compound, symmetry, system, method, remark, result
HfO₂ in the tetragonal P42/nmc structure with 1.56% N and 1.56% H on the anion sublattice, -, "Hf₃₂O₆₂NH supercell, cell shape and volume relaxed to zero stress", DFT (LDA), not checked against measurements, computed band gap (counting any defect levels) 3.88 eV
polar orthorhombic hafnium(IV) oxide, No. 29, "vacant O site neighboring Hf-site Zr, charge +1, spin 1/2, on the O site with 3 Hf at a mean 2.10 Å, about C1 symmetry, nucleus: Zr with 6 O at 2.11 to 2.21 Å, part of the defect and with the most spin", r²SCAN on HSE06 geometries, the electron may be partly the host's own; the isotropic part lacks core polarization; in a test radical the isotropic part was over 25% off the all-electron value, axial ⁹¹Zr hyperfine coupling b (A∥ = a + 2b) -15.0 MHz
CH₃CCH₃(ads) on Ni₂Al₃(101̄1) with Al termination, -, -, rev-vdW-DF2, this method missed its lab check, formation energy (against CH4(g) and H2(g)) 1.60 eV
elemental ruthenium (Ru), No. 225, "under (111)[112̄] shear, all other stress components relaxed", DFT-r2SCAN, past the first instability in r2SCAN, distance between the Ru-Ru neighbours that the load stretches most (at 10.5% shear strain) 2.811 Å; distance between the Ru-Ru neighbours that the load stretches most (at 14% shear strain) 2.862 Å; distance between the Ru-Ru neighbours that the load stretches most (at 17.5% shear strain) 2.917 Å; distance between the Ru-Ru neighbours that the load stretches most (at 21% shear strain) 2.972 Å; distance between the Ru-Ru neighbours that the load stretches most (at 24.5% shear strain) 3.029 Å
"first intermediate (INT1) of the GeH(OH)₂-SiH₃ + NH₂O⁻ reaction in water (Ge–Si bond cleavage, cluster model of SiGe)", -, "3 further explicit waters, etchant at 1 mol/L, associative path; at this point: adduct", ωB97M-V/SMD//B3LYP-D4, -, Ge-Si Wiberg bond order (bond to the leaving group) 0.92; intrinsic atomic orbital charge on the central Ge 1.01 e; intrinsic atomic orbital charge on the leaving Si 0.36 e
antipolar Pbca phase of ZrO₂ with 12.5% Ti substitution on the cation sublattice, -, "-2% biaxial strain relative to the polar phase's (001) plane, lowest-energy orientation for this phase, one Zr₂₈Ti₄O₆₄ SQS cell", r²SCAN+rVV10, -, effective coordination number of Ti 6.3; mean bond length of Ti 2.041 Å; effective coordination number of Zr 6.8; mean bond length of Zr 2.146 Å; effective coordination number of O 3.4; mean bond length of O 2.126 Å
Si2N2O, Cmc21, "N on O's site next to interstitial H, in its lowest form at each charge", DFT-HSE06, the supercell may bias an open shell's anisotropy; not checked against measurements, "lowest principal value of the elastic dipole (positive if it expands the crystal) (charge +1, Fermi level at the valence band top) -1.4 eV; middle principal value of the elastic dipole (positive if it expands the crystal) (charge +1, Fermi level at the valence band top) -0.9 eV; highest principal value of the elastic dipole (positive if it expands the crystal) (charge +1, Fermi level at the valence band top) 0.3 eV"
"Be+Zr co-substituted AlN in the zinc blende structure (cation site fractions: Be 4.17%, Zr 4.17%)", -, "fully relaxed Al₄₄Be₂Zr₂N₄₈ supercell, one special quasi-random structure", r²SCAN+rVV10, -, effective coordination number of Al 4.0; mean bond length of Al 1.892 Å; effective coordination number of Zr 4.0; mean bond length of Zr 2.042 Å; effective coordination number of Be 3.9; mean bond length of Be 1.836 Å
Si(001) with an overlayer of SiO₂ (model 3), -, "Si vacancy with added 3 H (charge -1; 3.3 Å into the Si from the interface; nearest its centre are H at 1.1 Å, H at 1.1 Å and H at 1.1 Å) in a stack", PBEsol on HSE06 geometries, atoms' shifts narrowly missed their lab check; one small model of the interface, "initial-state Si 2p binding-energy shift caused by the defect (mean over 3 atoms 3.9 Å from the defect's centre, the lower in value of 2 sorts there) -0.34 eV; initial-state Si 2p binding-energy shift caused by the defect (mean over 2 atoms 3.9 Å from the defect's centre, the higher in value of 2 sorts there) -0.29 eV; initial-state Si 2p binding-energy shift caused by the defect (mean over 2 atoms 4.1 Å from the defect's centre, the 3rd highest in value of 3 sorts there) -0.42 eV; initial-state Si 2p binding-energy shift caused by the defect (one atom 4.1 Å from the defect's centre, the 2nd highest in value of 3 sorts there) -0.31 eV; initial-state Si 2p binding-energy shift caused by the defect (one atom 4.1 Å from the defect's centre, the highest in value of 3 sorts there) -0.20 eV; initial-state Si 2p binding-energy shift caused by the defect (one atom 4.2 Å from the defect's centre) -0.47 eV"
"InGaZnO₄ (amorphous, low density, 5.24 g/cm³)", -, "Zn atom (bonded to 4 O; 3.45 Å from the defect) at an O vacancy holding two H (charge 0; as two H on metals; the missing O was bonded to 1 In, 1 Ga and 1 Zn; nearest metals Ga at 1.7 Å, Zn at 2.0 Å, In at 2.6 Å, Zn at 3.0 Å and In at 3.6 Å)", LAK on r²SCAN geometries, such values missed their lab check; a learned potential made the glass; includes a lasting rearrangement of the glass, quadrupole coupling C_Q of ⁶⁷Zn 29.4 MHz
amorphous HfO₂ film on amorphous SiO₂, -, added F atom (bonded to 2 Hf at 2.13 to 2.17 Å with an angle of 101°; 1.2 Å into the amorphous HfO2 from the interface) at an O vacancy with added F (charge +1; 1.2 Å into the amorphous HfO2 from the interface) in a stack, DFT-HSE06, one small model of the interface; includes a wider rearrangement of the stack, intrinsic-atomic-orbital (IAO) charge of F (ground state) -0.51 e
gas-phase conversion of RhH(CO)₄ to Rh(PH₂)(CO)₄ via protonolysis by PH₃ with release of H₂, -, -, PW6B95-D3(BJ)//ωB97X-D3(BJ), the same calculation in ωB97M-V missed its lab check on transition metals' reaction enthalpies, reaction enthalpy at 298 K 1.1 kJ/mol
Al(CH3)3F adsorbed on Al/Ru-terminated RuAl(110), -, -, optB88-vdW//rev-vdW-DF2, "the same calculation in rev-vdW-DF2 missed its lab check; a bond is so stretched that an adsorbate may be little more than its pieces; some starts fell apart, so it may be short-lived", "formation energy (against Al(s), CH4(g), HF(g) and H2(g)) -0.81 eV"
Ruddlesden-Popper Sr5Ti4O13 with 1 La for Sr and 1 Na for Sr in 2 formula units, -, "lowest arrangement found, stress-free, space group P1", HSE06 on r²SCAN+rVV10 geometries, not checked against measurements, computed band gap 3.23 eV
alpha-quartz germanium(IV) oxide, No. 152, "O-site F neighboring Ge-site Al, charge -1, spin 1/2, about C1 symmetry, nucleus: O with 1 Ge at 1.71 Å and 1 Al at 1.74 Å, 3.23 Å from the atom with the most spin", r²SCAN on HSE06 geometries, this charge is never the stable one; in a test radical the isotropic part was over 25% off the all-electron value, isotropic ¹⁷O hyperfine coupling a -25.9 MHz; axial ¹⁷O hyperfine coupling b (A∥ = a + 2b) -1.12 MHz
aqueous [TiF(OH)2(H2O)3], -, "octahedral, doublet", B3LYP-D4/C-PCM with no outer waters, -, O-H bond length of the most positive H 0.971 Å; zero-point energy 260.5 kJ/mol; coordination number of Ti 6